Simulation summary

Compound & Symmetry & System & Functional & Remark & Result \\
\hline
3L WSe$_2$/MoSe$_2$/WSe$_2$ (AbA BcB CaC, bottom → top) & - & stacking order: bottom → top, anions: uppercase, in-plane lattices: strained to match & optB86b-vdW & not checked against measurements; sensitive to the choice of valence shells & interlayer binding energy (per interface) 24.90 meV/Å² \\
a-SiO$_2$ with a free-OH surface coverage of 1.4 groups/nm² & - & etch step (*O)3Si(OH) + H2O(g) + H2O(g) → (*O)2Si(OH)2 + *OH + H2O(g) (H2O breaking the Si-O back bond, with a second H2O as the proton's relay), Si site, reactant r(Si-O) = 1.62, 1.63, 1.65, 1.66 Å, rupture of the 1.66 Å bond, A$_{cell}$ = 1.45 nm² & r2SCAN+rVV10 & one patch of a glass that a learned potential made; one site of one small amorphous model; the surface is metastable, as it has a lower form & length of the new Si-O bond in the product 1.64 Å; length of the new O-H bond in the product 0.97 Å \\
amorphous In-Ga-Zn-O (In:Ga:Zn = 1:1:4) & - & O atom (bonded to 1 Ga and 3 Zn; 2.89 Å from the defect) at interstitial H (charge -1; as a hydroxyl; nearest metals Zn at 2.5 Å, Zn at 2.7 Å, Zn at 2.8 Å, Zn at 2.8 Å and Ga at 3.0 Å) & HSE06 on r2SCAN geometries & such values missed their lab check; a learned potential made the glass; metals trap two of the electrons, and in HSE06 such forms are almost never as stable as charge +1 & quadrupole coupling C_Q of ¹⁷O -2.48 MHz \\
N$_2$ adsorbed on the Al/Ru termination of RuAl(110) & - & - & detailed balance with unit sticking on RPBE//rev-vdW-DF2 & the same calculation in rev-vdW-DF2 missed its lab check on binding energies & log10 of the desorption rate constant in s⁻¹ (200 °C) 10.3; log10 of the desorption rate constant in s⁻¹ (300 °C) 11.1; log10 of the desorption rate constant in s⁻¹ (400 °C) 11.7 \\
3C-SiC & F-43m, no. 216 & Ta replacing C, charge state +1, Ta relaxed off-center & HSE06 (partly with r2SCAN force constants) + T-matrix & not checked against measurements; the defect's scattering is probably a little low; a charged defect's resonance can depend on the cell's size; from a small supercell, whose images affect the defect strongly & lowest resonant phonon-scattering frequency (sharp or broad, from the scattering phase shifts) 3.7 THz \\
H⁺ dissociation from aqueous [AsO$_2$(C$_2$H$_3$O$_2$)(OH)]⁻ to form [AsO$_3$(C$_2$H$_3$O$_2$)]²⁻ & - & ligand, in any protonation state: acetate & DLPNO-CCSD(T)/CBS//B3LYP-D4 plus ωB97M-V/SMD solvation with no outer waters and a literature proton hydration energy & the same calculation in ωB97M-V/SMD missed its lab check; the method's mean absolute error on like measurements is 4.4 log units & pKa at 25 °C 13.8 \\
atomic Cl adsorbed on Ru(0001) precovered with 15.7 Zn per nm² & - & 1.02 nm² cell & optB88-vdW//rev-vdW-DF2 & the same calculation in rev-vdW-DF2 missed its lab check on clean surfaces & adsorption energy (negative if bound) -3.24 eV; change in adsorption energy from the clean surface (positive if weaker) 0.69 eV \\
In_i in amorphous Al$_2$O$_3$ & - & q = +1 e, averaged over the simulation cells & DFT-r2SCAN & a learned potential made the glass & strain energy of the glass (at the transition state of migration) 2.98 eV \\